Hf2TiRu in No. 123 by r2SCAN meta-GGA => imaginary part of the dielectric constant due to interband transitions at 0.5 eV 34, imaginary part of the dielectric constant due to interband transitions at 0.75 eV 29, imaginary part of the dielectric constant due to interband transitions at 1 eV 42, imaginary part of the dielectric constant due to interband transitions at 1.25 eV 31, imaginary part of the dielectric constant due to interband transitions at 1.5 eV 21, imaginary part of the dielectric constant due to interband transitions at 2 eV 20
Sc2Rh2Ga in No. 71 by r2SCAN meta-GGA => imaginary part of the dielectric constant due to interband transitions at 3 eV 21, imaginary part of the dielectric constant due to interband transitions at 5 eV 8.7
Mg2Ni in No. 139 by r2SCAN meta-GGA => imaginary part of the dielectric constant due to interband transitions at 0.5 eV 52, imaginary part of the dielectric constant due to interband transitions at 0.75 eV 29, imaginary part of the dielectric constant due to interband transitions at 1 eV 19, imaginary part of the dielectric constant due to interband transitions at 1.25 eV 16, imaginary part of the dielectric constant due to interband transitions at 1.5 eV 15, imaginary part of the dielectric constant due to interband transitions at 2 eV 17
SrY6Te8 in No. 225 by r²SCAN+rVV10 => imaginary part of the dielectric constant due to interband transitions at 3 eV 5.9, imaginary part of the dielectric constant due to interband transitions at 5 eV 7.2
Hf6RuSi2 in No. 189 by r2SCAN meta-GGA => imaginary part of the dielectric constant due to interband transitions at 3 eV 16, imaginary part of the dielectric constant due to interband transitions at 5 eV 11
ScPdZnGa in No. 216 by r2SCAN meta-GGA => imaginary part of the dielectric constant due to interband transitions at 0.5 eV 21, imaginary part of the dielectric constant due to interband transitions at 0.75 eV 17, imaginary part of the dielectric constant due to interband transitions at 1 eV 14, imaginary part of the dielectric constant due to interband transitions at 1.25 eV 30, imaginary part of the dielectric constant due to interband transitions at 1.5 eV 46, imaginary part of the dielectric constant due to interband transitions at 2 eV 16
Sc4Ni2PdAg in R-3m by r2SCAN meta-GGA => imaginary part of the dielectric constant due to interband transitions at 3 eV 9.3, imaginary part of the dielectric constant due to interband transitions at 5 eV 9.5
Cu8Ga2Al in No. 12 by r2SCAN meta-GGA => imaginary part of the dielectric constant due to interband transitions at 0.5 eV 60, imaginary part of the dielectric constant due to interband transitions at 0.75 eV 38, imaginary part of the dielectric constant due to interband transitions at 1 eV 22, imaginary part of the dielectric constant due to interband transitions at 1.25 eV 12, imaginary part of the dielectric constant due to interband transitions at 1.5 eV 7.7, imaginary part of the dielectric constant due to interband transitions at 2 eV 9.4
La3Rh7Sn2 in No. 166 by r2SCAN meta-GGA => imaginary part of the dielectric constant due to interband transitions at 0.5 eV 83, imaginary part of the dielectric constant due to interband transitions at 0.75 eV 62, imaginary part of the dielectric constant due to interband transitions at 1 eV 45, imaginary part of the dielectric constant due to interband transitions at 1.25 eV 47, imaginary part of the dielectric constant due to interband transitions at 1.5 eV 35, imaginary part of the dielectric constant due to interband transitions at 2 eV 23
TiV4Mo5 in P4/mmm by r2SCAN meta-GGA => imaginary part of the dielectric constant due to interband transitions at 3 eV 23, imaginary part of the dielectric constant due to interband transitions at 5 eV 15
La3Ga4Ge4 in P2/m by r2SCAN meta-GGA => imaginary part of the dielectric constant due to interband transitions at 0.5 eV 28, imaginary part of the dielectric constant due to interband transitions at 0.75 eV 26, imaginary part of the dielectric constant due to interband transitions at 1 eV 23, imaginary part of the dielectric constant due to interband transitions at 1.25 eV 22, imaginary part of the dielectric constant due to interband transitions at 1.5 eV 22, imaginary part of the dielectric constant due to interband transitions at 2 eV 21
Nb2V3Ni in No. 166 by r2SCAN meta-GGA => imaginary part of the dielectric constant due to interband transitions at 0.5 eV 103, imaginary part of the dielectric constant due to interband transitions at 0.75 eV 57, imaginary part of the dielectric constant due to interband transitions at 1 eV 40, imaginary part of the dielectric constant due to interband transitions at 1.25 eV 42, imaginary part of the dielectric constant due to interband transitions at 1.5 eV 38, imaginary part of the dielectric constant due to interband transitions at 2 eV 34
La2Ni4GaSi in P-3m1 by r2SCAN meta-GGA => imaginary part of the dielectric constant due to interband transitions at 3 eV 11, imaginary part of the dielectric constant due to interband transitions at 5 eV 7.5
V in Pm-3n by r2SCAN meta-GGA => imaginary part of the dielectric constant due to interband transitions at 3 eV 20, imaginary part of the dielectric constant due to interband transitions at 5 eV 6.8
BaSr2MgO in No. 123 by r²SCAN+rVV10 => imaginary part of the dielectric constant due to interband transitions at 0.5 eV 37, imaginary part of the dielectric constant due to interband transitions at 0.75 eV 23, imaginary part of the dielectric constant due to interband transitions at 1 eV 14, imaginary part of the dielectric constant due to interband transitions at 1.25 eV 11, imaginary part of the dielectric constant due to interband transitions at 1.5 eV 9.2, imaginary part of the dielectric constant due to interband transitions at 2 eV 6.5
Cu4SiP10 in No. 160 by r2SCAN meta-GGA => imaginary part of the dielectric constant due to interband transitions at 3 eV 15, imaginary part of the dielectric constant due to interband transitions at 5 eV 14